bare W(110), surface W atom (bonded to 10 W, and to 2 C of the adsorbate; 0.1 Å below the adsorbate-free surface's top heavy atom) beside intact adsorbed Mo(CO)6, coverage 0.88 per nm²
functional: RPBE ΔSCF on r2SCAN+rVV10 geometries
remark: its lab check passed, but had no case like this; at best metastable, as a reacted form is lower
W 4f7/2 core-level binding energy (CLBE, Fermi-level reference, aligned to one measured peak): 30.98 eV
W 4f7/2 chemical shift referenced to the substrate's own W 4f7/2 line: -0.41 eV